DFT results

compound & space group & theory & remark & highest zone-center phonon frequency [cm⁻¹] \\
\hline
Ba3Si5 & P-62m & HSE06 hybrid DFT & without LO-TO splitting & 440 \\
ScZrP2 & P4/mmm, #123 & DFT (PBEsol) & without LO-TO splitting & 349 \\
Mg3Al2O6 & R3m, #160 & r2SCAN meta-GGA & without LO-TO splitting & 764 \\
MgAuZn2 & I4/mmm, #139 & PET-MAD-S 1.6 (machine-learned potential) & without LO-TO splitting & 263 \\